Calculated properties

Task: estimate the SevenNet-l3i5 (machine-learned potential) result for substitutional Zn on the Ga site (Zn$_{Ga}$) in AlGaCuHf [Pmmm] (1 in 8).
Answer: substitutional energy 0.37 eV

Q: What does DFT-LDA give for CuPt$_{2}$ [Cmcm]?
A: The mean density of states in a window of roughly ±0.2 eV centred on E$_{F}$ is 0.986 states/eV per atom.

Q: What does hybrid DFT (HSE06) give for a neutral Ba vacancy (V$_{Ba}$) in Al$_{7}$ZnBa$_{2}$ [P$\bar{4}$m2] (40-atom cell)?
A: The mean density of states in a window of roughly ±0.4 eV centred on E$_{F}$ is 0.300 states/eV per atom.

Q: What does PET-OMat-S (machine-learned potential) give for a neutral Ti vacancy (V$_{Ti}$) in AlNiFeTi [F$\bar{4}$3m] (32-atom cell, from the pure elements)?
A: The ΔE$_{f}$ is 2.77 eV.

Q: What does DFT (r2SCAN) give for the (110) surface of NbFe2In [Fm-3m] (8.6 Å film)?
A: The computed band gap is 0.00 eV.

Task: estimate the BEEF-vdW result for I substituting for Br (next to 3 Mn) in a sheet of PbMn2Br6 (1 in 18).
Answer: total spin magnetic moment of the cell 30 Bohr magnetons and largest local magnetic moment (spin contribution) 4.465 Bohr magnetons

Q: What does HISS give for GaAl$_{2}$CuIr$_{4}$ [Fmm2]?
A: The computed band gap is 0.00 eV.

Q: What does DFT (r2SCAN) give for the (10-10) surface of Sr2RhGa6 [P-3m1] (15.6 Å film) (remark: doubtful: it includes the strain energy of another functional's geometry)?
A: The surface formation energy is 0.56 J/m^2.

Task: estimate the DFT (r2SCAN) result for Fe5Co2Ni5 [C2/m].
Answer: net spin moment 1.75 μB per atom

Task: estimate the DFT (r2SCAN) result for the (10$\bar{1}$0) surface plane of Al$_{2}$Pt$_{3}$Sc [P6$_{3}$/mmc] (11.1 Å film).
Answer: E$_{vac}$ − E$_{F}$ 4.43 eV

Q: What does DFT (r2SCAN) give for Na12P4SbSe15 [R3m]?
A: The unit-cell edge length a is 10.24 Å and the lattice constant c is 26.21 Å.

Task: estimate the HSE06+D3 result for a two-dimensional structure of LaFI$_{2}$ [P6$_{3}$/mmc] (1 layer).
Answer: energy of cleavage 0.14 J/m^2